DFT results

r2SCAN run on low-density a-InGaZnO4 model with ρ = 4.75 g·cm⁻³, Ga atom (bonded to 4 O at 1.82 to 1.88 Å) (the highest in coupling of 3 such), no defects, quench #2 (remark: such values missed their lab check; a learned potential made the glass) finished: ⁷¹Ga quadrupole coupling constant (C_Q) = 13.3 MHz, η_Q = 0.66